Calculated properties

When KPuO3 [Pm-3m] is calculated with r2SCAN+U, the theoretical least direct gap is 1.69 eV and the theoretical band gap with spin-orbit coupling is 1.47 eV. When BaPtS2 [Cmcm] is calculated with HSE06, the theoretical least direct gap is 0.90 eV, the theoretical band gap with spin-orbit coupling is 0.92 eV and the theoretical least direct gap with spin-orbit coupling is 0.92 eV. When SrMgSi [P63/mmc] is calculated with HSE06, the theoretical least direct gap is 0.81 eV and the theoretical band gap with spin-orbit coupling is 0.27 eV. We ran HSE06 on MnCa2O3Cl [#129] and found that its theoretical least direct gap is 2.99 eV. When ZrInCuSe3 [#11] is calculated with HSE06, the theoretical least direct gap is 0.70 eV and the theoretical band gap with spin-orbit coupling is 0.62 eV. We ran HSE06 on TcCs2Br2Cl4 [#12] and found that its theoretical least direct gap is 3.15 eV. We ran r2SCAN+U+rVV10 on NH6FeP2O6 [#186] and found that its theoretical least direct gap is 2.60 eV. When InLiCsBr3 [#11] is calculated with r2SCAN+rVV10, the theoretical least direct gap is 3.23 eV. We ran r2SCAN+rVV10 on CaAg2LiBr6 [#2] and found that its theoretical least direct gap is 0.17 eV. We ran HSE06 on Cs3VO8C [#8] and found that its theoretical least direct gap is 4.21 eV and its theoretical band gap with spin-orbit coupling is 4.08 eV. When Li3Mn2FeO6 [C2/m] is calculated with HSE06, the theoretical least direct gap is 2.01 eV. When Ag3BrCl2 [#9] is calculated with HSE06, the theoretical least direct gap is 2.34 eV and the theoretical band gap with spin-orbit coupling is 2.31 eV. When MnBaCsS4 [#11] is calculated with r2SCAN+rVV10, the theoretical least direct gap is 0.82 eV. We ran HSE06 on CsKH6TeO10S [#14] and found that its theoretical least direct gap is 5.56 eV, its theoretical band gap with spin-orbit coupling is 5.56 eV and its theoretical least direct gap with spin-orbit coupling is 5.56 eV. When TlCeS2O8 [#166] is calculated with r2SCAN+U, the theoretical least direct gap is 2.07 eV and the theoretical band gap with spin-orbit coupling is 2.03 eV. We ran HSE06 on BiScNpO6 [P-31c] and found that its theoretical least direct gap is 2.86 eV. When Cs2VOF4·H2O [#15] is calculated with HSE06, the theoretical least direct gap is 4.18 eV. When KAu2SbS4 [I222] is calculated with HSE06, the theoretical least direct gap is 1.74 eV, the theoretical band gap with spin-orbit coupling is 1.65 eV and the theoretical least direct gap with spin-orbit coupling is 1.70 eV. We ran HSE06 on NpBi2Ag2S6 [#12] and found that its theoretical least direct gap is 1.55 eV. We ran r²SCAN on MgAlF5 [C2/c] and found that its theoretical least direct gap is 8.09 eV. When BiGaRh2S6 [P21/m] is calculated with r²SCAN, the theoretical least direct gap is 1.33 eV and the theoretical band gap with spin-orbit coupling is 0.82 eV. When Cs8CmO6 [P-1] is calculated with HSE06, the theoretical least direct gap is 1.86 eV and the theoretical band gap with spin-orbit coupling is 1.79 eV. We ran HSE06 on K3CmSb2O6 [#164] and found that its theoretical least direct gap is 3.91 eV and its theoretical band gap with spin-orbit coupling is 3.15 eV. When C16H12BClN2 [#4] is calculated with HSE06, the theoretical least direct gap is 2.69 eV and the theoretical band gap with spin-orbit coupling is 2.69 eV. We ran HSE06 on Ti3OCl7 [Cm] and found that its theoretical least direct gap is 2.56 eV. We ran HSE06 on AlSrRbF6 [#74] and found that its theoretical least direct gap is 8.92 eV and its theoretical band gap with spin-orbit coupling is 8.91 eV. We ran HSE06 on ZrKRbF6 [#163] and found that its theoretical least direct gap is 9.05 eV and its theoretical band gap with spin-orbit coupling is 9.04 eV. We ran HSE06 on C10H8CdN2O2S2 [#14] and found that its theoretical least direct gap is 3.35 eV and its theoretical band gap with spin-orbit coupling is 3.03 eV. We ran HSE06 on Ba2BiInO6 [Fm-3m] and found that its theoretical least direct gap is 0.89 eV, its theoretical band gap with spin-orbit coupling is 0.90 eV and its theoretical least direct gap with spin-orbit coupling is 0.90 eV. We ran HSE06 on ScNaGe2O6 [#15] and found that its theoretical least direct gap is 5.69 eV and its theoretical band gap with spin-orbit coupling is 5.63 eV. When BiCuIrO6 [Pc] is calculated with HSE06, the theoretical least direct gap is 1.30 eV. When NpBiLi2Te4 [#10] is calculated with HSE06, the theoretical least direct gap is 1.68 eV.